First-principles data

At the r²SCAN+rVV10//rev-vdW-DF2 level, N(CH3)2 transfer from Al(N(CH3)2)3Cl* to the Al-terminated NiAl(100) surface to give Al(N(CH3)2)2Cl* and N(CH3)2* (remark: this method puts whole depositions too far uphill) shows a reaction energy (each species adsorbed separately) of -0.72 eV.